First-principles data

| compound | space group | theory | rigidity modulus [GPa] | modulus of elasticity [GPa] |
|---|---|---|---|---|
| Tc2Al3 | P-3m1 | r2SCAN | 45 | 124 |